Calculated properties

| Formula | System | Functional | Remark | Segregation energy from a substitutional site in bulk Ir (negative if bound) [eV] |
|---|---|---|---|---|
| P at the Σ9 (221)[1-10] symmetric tilt grain boundary in fcc Ir | substituting for Ir on the boundary plane, one solute atom per 0.89 nm² | DFT (r2SCAN) | this method missed its lab check | -1.52 |